Calculated properties

With r2SCAN+rVV10, we obtain for rhombohedral potassium hexahydroxoplumbate(IV) (space group R-3) an average volume per atom of 11 Å³/atom.
With r2SCAN+U, we obtain for triclinic La16AgNi7O32 (space group P-1) an E_form of -3.0 eV atom⁻¹.
With r2SCAN meta-GGA, we obtain for tetragonal MgZr (space group P4/nmm) a density of 4.21 g/cm³, a signed distance to the hull of all other phases (positive above) of 31 meV atom⁻¹, a cohesive energy E_c of 3.69 eV atom⁻¹ and a N(E_F) of 0.63 per eV per atom.
Calculations on triclinic KMo2O4 (space group P-1) with HSE06 hybrid DFT yield a computed min. direct gap of 1.55 eV.
With HSE06 with spin-orbit coupling where it matters, over all directions, we obtain for β-InGaO3 an average electron effective mass of 0.26 m0.
With r2SCAN meta-GGA, we obtain for the (311) surface of Rb(As4O6)(BF4) (space group F-43m) (remark: perhaps lowered by a distortion) a specific surface energy of 0.1 J m⁻².
With r2SCAN meta-GGA, we obtain for rhombohedral Sc2TaC2H2 (space group R-3m) an average surface energy γ_avg of the Wulff particle of 0.96 J m⁻², a dominant facet family's share of the equilibrium crystal shape (ECS) area of 52 %, a flatness of the equilibrium crystal habit of 2.67, an elongation of the Wulff polyhedron of 1, a sphericity (Wulff construction) of 0.72 and a formation energy ΔE_f for a 5 nm crystallite of -0.726 eV atom⁻¹.
With r2SCAN+U, we obtain for monoclinic Bi24Cu7FeO48 (space group C2) (remark: the magnetic order is undecided) a net magnetic moment μ of 0.0 μB/atom.
With r2SCAN meta-GGA, we obtain for orthorhombic Ca7Ag24ZnF48 (space group Cmm2) an average volume per atom of 15 Å³/atom.
Calculations on the (010) surface of LiCuSnS3 (space group Cc) with r2SCAN meta-GGA yield a specific surface energy of 0.4 J m⁻².
With r2SCAN meta-GGA, we obtain for tetragonal LiFe2Al (space group I4/mmm) (remark: the magnetic order is undecided) a net magnetic moment μ of 0.0 μB/atom.
Calculations on rhombohedral Co7Si18 (space group R-3m) with r2SCAN meta-GGA yield a shear modulus of 66 GPa and an E of 175 GPa.
Calculations on rhombohedral ordered Ba0.5Ca0.5O (space group R-3m) with r2SCAN meta-GGA yield a shear modulus of 49 GPa and an E of 125 GPa.
Calculations on a (10-17)-oriented rhombohedral KCuIn2S4 surface (space group R3m) with r2SCAN+rVV10 (remark: may be polar) yield a specific surface energy of 0.4 J m⁻².
Calculations on monoclinic uranyl sulfate (space group P2_1/c) with r2SCAN+rVV10 yield an E_form of -2.4 eV atom⁻¹. In experiments on it, the formation enthalpy is -1845.1 kJ/mol (β, 298.15 K, solution calorimetry).
With r2SCAN meta-GGA, we obtain for monoclinic LiMn3Nb8O16 (space group P2) an E_form of -2.5 eV atom⁻¹.
With r2SCAN meta-GGA, we obtain for tetragonal UMn2Si2 (space group I4/mmm) a net magnetic moment μ of 0.0 μB/atom.
With r2SCAN+rVV10, we obtain for tetragonal Mg4In15Bi (space group P4/mmm) a density of 6.84 g/cm³, a signed distance to the hull of all other phases (positive above) of 41 meV atom⁻¹, a cohesive energy E_c of 2.51 eV atom⁻¹ and a N(E_F) of 0.44 per eV per atom.
With band alignment (HSE06, as a correction to r2SCAN+rVV10), we obtain for the (010) surface of GeSi19C20 (space group Pm) a HER driving force of conduction-band electrons at pH 7 from HSE06 of 0.96 eV, a HSE06 driving force for water oxidation at pH 7 of 0.92 eV and a minimum HSE06 band-edge margin of the lowest-energy surface for straddling the water redox potentials at neutral pH of 0.92 eV.
With HSE06 hybrid DFT, we obtain for Sn2WO5 (space group C2/m) an E_form of -1.6 eV atom⁻¹.
Calculations on a (22-1)-oriented monoclinic AlRh2S4 surface (space group C2/m) with r2SCAN+rVV10 yield a specific surface energy of 1.0 J m⁻².
Calculations on NaSr3Fe8As8 (space group C2/m) with r2SCAN meta-GGA yield an average volume per atom of 20 Å³/atom.
With the study of adsorption in BEEF-vdW (on RPBE's structures), we obtain for a (001)-oriented orthorhombic TiAl2Si surface (space group Pmma) a BEEF-vdW ensemble uncertainty in the H adsorption energy of 0.11 eV, a BEEF-vdW ensemble uncertainty in the N adsorption energy of 0.45 eV and a BEEF-vdW error estimate for the adsorption energy of hydrogen relative to that of nitrogen of 0.37 eV.
Calculations on a (20-1)-oriented monoclinic IrNb3Mo2Te8 surface (space group Cm) with RPBE (remark: relaxed again to a c axis 20% longer than its try's) yield a ΔE_H (RPBE) of -0.35 eV, a ΔE_S (RPBE) of -0.39 eV and a RPBE adsorption energy of H relative to that of S of 0.05 eV.
Calculations on a (010)-oriented orthorhombic Rb6NaLa3Th2O12 surface (space group Pnnm) with r2SCAN meta-GGA yield an E_vac − E_VBM (semilocal DFT) of 1.80 eV and an electron affinity (semilocal DFT) of -2.21 eV.
With r2SCAN meta-GGA, we obtain for ScTi5N4 (space group C2/m) an E_form of -1.6 eV atom⁻¹.
Calculations on the (0001) surface of Sc3Hg2C2 (space group R-3m) with r2SCAN meta-GGA yield a workfunction of 3.5 eV.
With r2SCAN+rVV10, we obtain for In2Ga4SeS5 (space group Cc) a shear modulus of 20 GPa and an E of 49 GPa.
Calculations on Sm6ReO12 (space group R-3) with HSE06 hybrid DFT (remark: 4f levels left out) yield a computed band gap E_g of 1.6 eV.
With rev-vdW-DF2, with faces that a learned potential relaxed and DFT didn't, we obtain for hexagonal lead(II) sulfide (space group P6_3/mmc) a 5 nm particle formation energy from slabs optimized with a machine learning potential rather than DFT of -0.478 eV atom⁻¹.
Calculations on tetragonal Ti2TaOs2Ag2 (space group I4/mmm) with r2SCAN meta-GGA (remark: the magnetic order is undecided) yield a site magnetic moment (max.) of 0.27 Bohr magnetons, a saturation magnetisation μ_0M_s of 0.07 T, a magnitude of the spin polarisation of the Fermi-level density of states of 29 % and a FM stabilisation energy against the most favourable competing order of 1 meV per magnetic atom.
With r2SCAN meta-GGA, we obtain for BaScHfAsSe3 (space group Pnma) an E_form of -1.8 eV atom⁻¹.